formula	space group	system	theory	remark	result
AlN	-	ruthenium substituting for aluminum, lowest-energy configuration for each charge state	DD-r2SCAN	the spin is unsure; not checked against measurements	transition level above valence band (0/-1) 3.96 eV; pressure coefficient of the transition level's height above the valence band (0/-1) 14 meV/GPa; pressure coefficient of the transition level's depth below the conduction band (0/-1) 30 meV/GPa
bixbyite In2O3	Ia-3	vacancy of In, on the In site with 6 O neighbours at a mean 2.19 Å, net spin 0 μB at charge -1 and 1 μB at charge -2, in a metastable form at charge -1	r2SCAN	one charge is never the lowest (negative U); a lower electronic state was found; less sure for a partly filled level; the host itself traps this carrier about as well; this method missed its lab check	transition level above valence band (-1/-2) 0.45 eV; transition level below conduction band (-1/-2) 1.22 eV
wurtzite ZnO	P63mc	Li on Zn's site next to a vacancy of Zn, in its lowest form at each charge	r2SCAN	not checked against measurements	transition level above valence band (-1/-2) 0.56 eV; pressure coefficient of the transition level's height above the valence band (-1/-2) 5 meV/GPa; pressure coefficient of the transition level's depth below the conduction band (-1/-2) 5 meV/GPa
4H-SiC	#186	nitrogen substituting for carbon complexed with oxygen substituting for carbon, lowest-energy configuration for each charge state	DD-r2SCAN	the pair may not be bound; its two charges lie on unlike sites or axes; not checked against measurements	transition level above valence band (+2/+1) 1.87 eV; pressure coefficient of the transition level's height above the valence band (+2/+1) 12 meV/GPa; pressure coefficient of the transition level's depth below the conduction band (+2/+1) -9 meV/GPa
ZrO2	#29	copper substituting for zirconium	G₀W₀@r2SCAN + r2SCAN relaxation energies	less sure for a partly filled d or f shell; the carriers may be the host's own; a charge may not be stable; the host's gap may be too narrow; not converged with the cell's size; not checked against measurements	transition level above valence band (+4/+3) 0.25 eV
O_Sn point defect in suspended monolayer SnO	-	-	HSE06	the same atoms are lower as another defect; such values missed their lab check	transition level above valence band (+1/0) 0.23 eV; transition level below conduction band (+1/0) 3.76 eV; transition level relative to the vacuum level (+1/0) -5.87 eV; transition level above valence band (0/-1) 1.53 eV; transition level below conduction band (0/-1) 2.46 eV; transition level relative to the vacuum level (0/-1) -4.57 eV
InGaZnO4	P2/m	Li on Zn's site, with its cations ordered, in its lowest form at each charge	DD-r2SCAN	not checked against measurements	transition level above valence band (+1/0) 0.78 eV; pressure coefficient of the transition level's height above the valence band (+1/0) -21 meV/GPa; pressure coefficient of the transition level's depth below the conduction band (+1/0) 44 meV/GPa
ordered Hf0.5Zr0.5O2	#7	chromium substituting for hafnium, alloy with ordered site occupancies, energetically preferred defect structure taken separately for each charge	DD-r2SCAN	not checked against measurements	transition level above valence band (-1/-2) 4.68 eV; pressure coefficient of the transition level's height above the valence band (-1/-2) 27 meV/GPa; pressure coefficient of the transition level's depth below the conduction band (-1/-2) -13 meV/GPa
zincblende Si0.5Ge0.5	#216	germanium vacancy defect complexed with an interstitial fluorine atom, alloy with ordered site occupancies, energetically preferred defect structure taken separately for each charge	r2SCAN	the spin is unsure; one charge would lose its carrier to a band; not checked against measurements	transition level above valence band (-1/-2) 0.83 eV; pressure coefficient of the transition level's height above the valence band (-1/-2) -4 meV/GPa; pressure coefficient of the transition level's depth below the conduction band (-1/-2) -14 meV/GPa
GaN	-	interstitial ruthenium atom, total magnetic moment 1 μB for q = +1 and 0 μB for q = 0, metastable configuration at q = 0	HSE06	one charge is never the lowest (negative U); one charge would lose its carrier to a band	transition level above valence band (+1/0) 3.24 eV; transition level below conduction band (+1/0) -0.02 eV
α-Al2O3	#167	palladium substituting for aluminum, μ_tot(q = -2) = 1 μB, μ_tot(q = -3) = 0 μB	r2SCAN	this method missed its lab check	transition level above valence band (-2/-3) 5.81 eV; transition level below conduction band (-2/-3) 1.34 eV
S-site Si in free-standing 1T-HfS2 single layer	-	-	r2SCAN+rVV10	depends on the cell's size; one charge is never the lowest in HSE06 (negative U); such values missed their lab check	transition level above valence band (+1/0) 1.22 eV; transition level below conduction band (+1/0) 0.41 eV; transition level relative to the vacuum level (+1/0) -5.49 eV
β-Si3N4	#176	silver substituting for silicon, μ_tot(q = +1) = 4 μB, μ_tot(q = 0) = 3 μB	r2SCAN	the spin is unsure; one charge would lose its carrier to a band; this method missed its lab check	transition level above valence band (+1/0) -0.20 eV; transition level below conduction band (+1/0) 5.19 eV
Y adsorbed on free-standing single-layer 2H-MoTe2	-	-	rev-vdW-DF2	such values missed their lab check	transition level above valence band (0/-1) 1.41 eV; transition level below conduction band (0/-1) -0.30 eV; transition level relative to the vacuum level (0/-1) -3.67 eV
Ge	-	vacancy complexed with an interstitial oxygen atom, lowest-energy configuration for each charge state	r2SCAN	-	transition level above valence band (0/-1) 0.16 eV; pressure coefficient of the transition level's height above the valence band (0/-1) 12 meV/GPa; pressure coefficient of the transition level's depth below the conduction band (0/-1) 34 meV/GPa
zinc-blende InP	F-43m	vacancy of P, net spin 0 μB at charge +1 and 1 μB at charge 0	DD-r2SCAN	one charge is never the lowest (negative U)	transition level above valence band (+1/0) 1.18 eV; transition level below conduction band (+1/0) 0.30 eV